Relaxed structures from a DFT study of Pt(MeCp)Me3 adsorbed on Ge(100)-(2×1), with one Cl on each dimer atom

They can include metastable forms and reference structures, such as a clean host or a free molecule. Learned potentials proposed many of the starting structures, and made any amorphous part.

A slab (C9Cl8Ge56H32Pt), relaxed in r2SCAN+rVV10 with the first 32 atoms held:
106
Lattice="11.3135 0 0 0 11.3135 0 0 0 32" pbc="T T F"
H 3.676 0.848 5.005
H 9.331 0.846 5
H 4.809 1.98 5.005
H 10.467 1.982 5
H 0.846 3.675 5
H 6.505 3.676 5.005
H 1.982 4.811 5
H 7.637 4.809 5.005
H 3.675 6.503 5
H 9.333 6.505 5.005
H 4.811 7.639 5
H 10.465 7.637 5.005
H 0.848 9.333 5.005
H 6.503 9.331 5
H 1.98 10.465 5.005
H 7.639 10.467 5
Ge 2.828 0 5.937
Ge 8.485 0 5.937
Ge 0 2.828 5.937
Ge 5.657 2.828 5.937
Ge 2.828 5.657 5.937
Ge 8.485 5.657 5.937
Ge 0 8.485 5.937
Ge 5.657 8.485 5.937
Ge 1.414 1.414 7.351
Ge 7.071 1.414 7.351
Ge 4.243 4.243 7.351
Ge 9.899 4.243 7.351
Ge 1.414 7.071 7.351
Ge 7.071 7.071 7.351
Ge 4.243 9.899 7.351
Ge 9.899 9.899 7.351
Ge 11.293 0.019 8.757
Ge 2.808 2.848 8.758
Ge 8.505 2.809 8.756
Ge 0.019 5.637 8.758
Ge 5.638 5.676 8.757
Ge 2.849 8.465 8.755
Ge 8.467 8.504 8.759
Ge 5.675 11.295 8.758
Ge 4.241 1.415 10.095
Ge 7.071 4.242 10.092
Ge 9.902 7.069 10.096
Ge 1.416 9.899 10.089
Ge 9.9 1.417 10.241
Ge 1.412 4.243 10.245
Ge 4.241 7.07 10.241
Ge 7.07 9.901 10.242
Ge 2.823 0.001 11.467
Ge 5.657 2.828 11.467
Ge 8.486 5.653 11.468
Ge 0.008 8.484 11.465
Ge 8.485 0.004 11.693
Ge 11.311 2.828 11.701
Ge 2.827 5.658 11.699
Ge 5.653 8.486 11.692
Ge 1.473 1.349 13.014
Ge 7.009 1.48 13.011
Ge 4.304 4.179 13.007
Ge 9.834 4.304 13.018
Ge 7.131 7.009 13
Ge 1.354 7.135 13.018
Ge 9.969 9.841 12.993
Ge 4.174 9.96 13.004
Ge 9.008 7.972 14.237
Ge 5.133 0.518 14.253
Ge 3.351 2.303 14.261
Ge 7.958 3.352 14.274
Ge 6.176 5.138 14.257
Ge 10.784 6.186 14.263
Ge 2.307 9.011 14.273
Ge 0.516 10.79 14.27
Cl 2.835 2.818 16.286
Cl 8.452 2.82 16.299
Cl 5.64 5.686 16.271
Cl 11.268 5.697 16.302
Cl 2.852 8.507 16.294
Cl 8.495 8.53 16.25
Cl 5.658 11.293 16.269
Cl 11.274 11.296 16.284
H 8.361 11.072 17.613
H 6.074 8.451 17.657
H 7.928 6.505 18.312
C 8.25 0.096 18.644
H 7.448 0.836 18.698
C 6.106 8.575 18.728
H 9.7 8.366 18.853
H 9.181 0.564 18.966
H 4.88 10.424 19.065
H 10.345 9.974 19.241
H 6.838 5.587 19.345
C 7.503 6.455 19.314
C 5.459 9.612 19.477
C 6.748 7.697 19.647
C 9.697 9.171 19.591
Pt 7.758 9.812 19.855
H 8.312 6.282 20.024
H 10.078 8.794 20.541
C 5.704 9.378 20.848
C 6.514 8.202 20.962
H 9.581 11.247 21.153
H 7.956 0.596 21.432
C 8.54 10.992 21.352
H 5.359 9.99 21.667
H 6.854 7.747 21.879
H 8.482 10.437 22.29

A slab (C9Cl8Ge56H32Pt), relaxed in r2SCAN+rVV10 with the first 32 atoms held:
106
Lattice="11.3135 0 0 0 11.3135 0 0 0 32" pbc="T T F"
H 3.676 0.848 5.005
H 9.331 0.846 5
H 4.809 1.98 5.005
H 10.467 1.982 5
H 0.846 3.675 5
H 6.505 3.676 5.005
H 1.982 4.811 5
H 7.637 4.809 5.005
H 3.675 6.503 5
H 9.333 6.505 5.005
H 4.811 7.639 5
H 10.465 7.637 5.005
H 0.848 9.333 5.005
H 6.503 9.331 5
H 1.98 10.465 5.005
H 7.639 10.467 5
Ge 2.828 0 5.937
Ge 8.485 0 5.937
Ge 0 2.828 5.937
Ge 5.657 2.828 5.937
Ge 2.828 5.657 5.937
Ge 8.485 5.657 5.937
Ge 0 8.485 5.937
Ge 5.657 8.485 5.937
Ge 1.414 1.414 7.351
Ge 7.071 1.414 7.351
Ge 4.243 4.243 7.351
Ge 9.899 4.243 7.351
Ge 1.414 7.071 7.351
Ge 7.071 7.071 7.351
Ge 4.243 9.899 7.351
Ge 9.899 9.899 7.351
Ge 11.295 0.018 8.759
Ge 2.809 2.847 8.758
Ge 8.505 2.808 8.757
Ge 0.02 5.637 8.756
Ge 5.638 5.676 8.758
Ge 2.847 8.466 8.757
Ge 8.466 8.504 8.758
Ge 5.677 11.294 8.756
Ge 4.242 1.411 10.092
Ge 7.073 4.241 10.092
Ge 9.903 7.072 10.092
Ge 1.414 9.898 10.097
Ge 9.899 1.413 10.243
Ge 1.412 4.242 10.241
Ge 4.242 7.072 10.242
Ge 7.072 9.902 10.242
Ge 5.658 2.825 11.461
Ge 8.492 5.655 11.463
Ge -0.001 8.485 11.472
Ge 2.831 11.31 11.471
Ge 8.487 -0.001 11.7
Ge 11.312 2.827 11.697
Ge 2.824 5.659 11.693
Ge 5.656 8.489 11.693
Ge 1.476 1.348 13.008
Ge 7.007 1.477 13.01
Ge 4.302 4.178 12.993
Ge 9.838 4.306 13.013
Ge 7.14 7.012 12.993
Ge 1.35 7.133 13.014
Ge 9.962 9.835 13.017
Ge 4.181 9.959 13.018
Ge 6.172 5.145 14.234
Ge 5.133 0.526 14.265
Ge 3.351 2.306 14.251
Ge 7.953 3.36 14.256
Ge 10.793 6.177 14.272
Ge 9.005 7.957 14.267
Ge 2.309 9.002 14.274
Ge 0.526 10.789 14.267
Cl 5.621 5.695 16.238
Cl 0.001 0.007 16.286
Cl 5.634 0.047 16.303
Cl 2.847 2.839 16.273
Cl 8.447 2.854 16.292
Cl 0.018 5.661 16.288
Cl 2.832 8.467 16.29
Cl 8.462 8.463 16.287
H 3.048 5.509 17.629
H 5.611 3.217 17.822
H 7.555 5.088 18.426
C 2.675 5.414 18.649
H 1.953 4.595 18.696
H 5.732 6.853 18.848
C 5.478 3.286 18.89
H 2.173 6.34 18.931
H 4.109 7.524 19.115
H 3.614 2.091 19.253
C 7.6 4.688 19.439
H 8.46 4.014 19.488
C 4.894 6.902 19.547
C 4.427 2.678 19.652
C 6.35 3.957 19.793
Pt 4.24 4.987 19.924
H 7.784 5.512 20.128
H 5.232 7.358 20.48
C 4.646 2.98 21.015
C 5.827 3.784 21.11
H 2.803 6.893 21.092
H 2.115 5.294 21.445
C 3.042 5.862 21.352
H 4.021 2.675 21.84
H 6.275 4.159 22.017
H 3.577 5.85 22.303

A slab (C9Cl8Ge56H32Pt), relaxed in r2SCAN+rVV10 with the first 32 atoms held:
106
Lattice="11.3135 0 0 0 11.3135 0 0 0 32" pbc="T T F"
H 3.676 0.848 5.005
H 9.331 0.846 5
H 4.809 1.98 5.005
H 10.467 1.982 5
H 0.846 3.675 5
H 6.505 3.676 5.005
H 1.982 4.811 5
H 7.637 4.809 5.005
H 3.675 6.503 5
H 9.333 6.505 5.005
H 4.811 7.639 5
H 10.465 7.637 5.005
H 0.848 9.333 5.005
H 6.503 9.331 5
H 1.98 10.465 5.005
H 7.639 10.467 5
Ge 2.828 0 5.937
Ge 8.485 0 5.937
Ge 0 2.828 5.937
Ge 5.657 2.828 5.937
Ge 2.828 5.657 5.937
Ge 8.485 5.657 5.937
Ge 0 8.485 5.937
Ge 5.657 8.485 5.937
Ge 1.414 1.414 7.351
Ge 7.071 1.414 7.351
Ge 4.243 4.243 7.351
Ge 9.899 4.243 7.351
Ge 1.414 7.071 7.351
Ge 7.071 7.071 7.351
Ge 4.243 9.899 7.351
Ge 9.899 9.899 7.351
Ge 11.295 0.018 8.758
Ge 2.809 2.848 8.755
Ge 8.505 2.809 8.758
Ge 0.02 5.638 8.758
Ge 5.636 5.677 8.757
Ge 2.847 8.467 8.759
Ge 8.466 8.505 8.755
Ge 5.676 11.294 8.758
Ge 4.239 1.413 10.091
Ge 7.07 4.245 10.092
Ge 9.901 7.076 10.091
Ge 1.415 9.899 10.098
Ge 9.901 1.413 10.241
Ge 1.418 4.243 10.242
Ge 4.242 7.071 10.244
Ge 7.071 9.897 10.242
Ge 2.828 0.003 11.473
Ge 5.653 2.829 11.461
Ge 8.484 5.665 11.461
Ge 0 8.484 11.473
Ge 0.005 2.828 11.692
Ge 2.828 5.658 11.7
Ge 5.657 8.485 11.699
Ge 8.488 11.308 11.693
Ge 1.475 1.353 13.017
Ge 7.006 1.473 12.992
Ge 4.307 4.179 13.01
Ge 9.843 4.313 12.99
Ge 7.136 7.01 13.014
Ge 1.35 7.133 13.018
Ge 9.963 9.835 13.014
Ge 4.179 9.962 13.012
Ge 7.976 3.343 14.228
Ge 5.137 0.526 14.257
Ge 3.354 2.306 14.267
Ge 6.191 5.123 14.256
Ge 10.786 6.177 14.267
Ge 9.006 7.965 14.273
Ge 2.304 9.011 14.267
Ge 0.518 10.795 14.273
Cl 8.536 2.787 16.228
Cl 5.672 0.033 16.282
Cl 11.302 0.003 16.29
Cl 2.872 2.812 16.302
Cl 5.689 5.614 16.293
Cl 11.287 5.631 16.288
Cl 2.834 8.487 16.287
Cl 8.492 8.503 16.29
H 8.377 0.246 17.617
H 6.125 2.83 17.863
H 8.029 4.772 18.358
C 8.32 11.202 18.647
H 7.495 10.491 18.738
H 9.812 2.934 18.761
C 6.236 2.715 18.93
H 9.251 10.693 18.897
H 10.469 1.303 19.018
H 5.04 0.869 19.37
C 7.676 4.833 19.388
C 9.874 2.101 19.465
H 7.015 5.701 19.458
C 5.65 1.683 19.733
C 6.95 3.595 19.79
Pt 7.964 1.476 19.915
H 8.534 5.016 20.036
H 10.368 2.439 20.378
H 9.892 0.022 21.027
C 6.007 1.921 21.079
C 6.825 3.095 21.122
C 8.878 0.285 21.325
H 8.297 10.684 21.458
H 5.729 1.312 21.926
H 7.24 3.554 22.006
H 8.915 0.835 22.267

A slab (C9Cl8Ge56H32Pt), relaxed in r2SCAN+rVV10 with the first 32 atoms held:
106
Lattice="11.3135 0 0 0 11.3135 0 0 0 32" pbc="T T F"
H 3.676 0.848 5.005
H 9.331 0.846 5
H 4.809 1.98 5.005
H 10.467 1.982 5
H 0.846 3.675 5
H 6.505 3.676 5.005
H 1.982 4.811 5
H 7.637 4.809 5.005
H 3.675 6.503 5
H 9.333 6.505 5.005
H 4.811 7.639 5
H 10.465 7.637 5.005
H 0.848 9.333 5.005
H 6.503 9.331 5
H 1.98 10.465 5.005
H 7.639 10.467 5
Ge 2.828 0 5.937
Ge 8.485 0 5.937
Ge 0 2.828 5.937
Ge 5.657 2.828 5.937
Ge 2.828 5.657 5.937
Ge 8.485 5.657 5.937
Ge 0 8.485 5.937
Ge 5.657 8.485 5.937
Ge 1.414 1.414 7.351
Ge 7.071 1.414 7.351
Ge 4.243 4.243 7.351
Ge 9.899 4.243 7.351
Ge 1.414 7.071 7.351
Ge 7.071 7.071 7.351
Ge 4.243 9.899 7.351
Ge 9.899 9.899 7.351
Ge 11.294 0.019 8.759
Ge 2.809 2.848 8.757
Ge 8.505 2.809 8.757
Ge 0.019 5.638 8.755
Ge 5.638 5.676 8.759
Ge 2.847 8.467 8.757
Ge 8.466 8.505 8.758
Ge 5.676 11.293 8.755
Ge 4.242 1.411 10.09
Ge 7.073 4.241 10.094
Ge 9.901 7.071 10.092
Ge 1.414 9.899 10.095
Ge 9.899 1.415 10.244
Ge 1.411 4.243 10.24
Ge 4.242 7.073 10.242
Ge 7.071 9.902 10.241
Ge 2.829 0.001 11.468
Ge 5.658 2.822 11.463
Ge 8.49 5.656 11.467
Ge -0.001 8.485 11.47
Ge 8.484 0.001 11.699
Ge -0.001 2.829 11.698
Ge 2.824 5.658 11.691
Ge 5.656 8.49 11.694
Ge 1.478 1.353 13.009
Ge 7.007 1.477 13.015
Ge 4.301 4.176 12.991
Ge 9.838 4.306 13.016
Ge 7.136 7.013 12.998
Ge 1.352 7.134 13.011
Ge 9.961 9.837 13.012
Ge 4.18 9.965 13.011
Ge 6.17 5.139 14.233
Ge 5.13 0.527 14.268
Ge 3.349 2.314 14.261
Ge 7.953 3.361 14.261
Ge 10.795 6.179 14.27
Ge 9.007 7.959 14.262
Ge 2.306 9.01 14.262
Ge 0.522 10.793 14.262
Cl 5.639 0.007 16.294
Cl 11.312 0.005 16.281
Cl 2.841 2.858 16.277
Cl 8.437 2.879 16.303
Cl 5.636 5.642 16.253
Cl 0.006 5.675 16.294
Cl 2.825 8.485 16.284
Cl 8.474 8.465 16.288
H 5.681 8.179 17.748
H 3.711 6.469 18.187
H 5.701 3.555 18.271
H 7.548 6.254 18.362
H 3.016 4.885 18.577
C 5.689 8.512 18.786
H 6.312 9.41 18.838
C 3.454 5.79 19.002
H 4.185 3.12 19.087
H 4.674 8.799 19.063
C 5.192 3.51 19.235
C 7.13 6.419 19.343
H 2.718 6.269 19.651
C 6.224 7.458 19.694
H 5.735 2.836 19.901
Pt 5.162 5.39 20.081
C 7.426 5.666 20.527
H 8.088 4.816 20.587
H 3.027 4.047 20.915
C 5.943 7.336 21.089
C 3.866 4.519 21.424
C 6.702 6.237 21.599
H 5.304 7.992 21.661
H 4.402 3.767 22.003
H 3.487 5.296 22.091
H 6.703 5.888 22.62
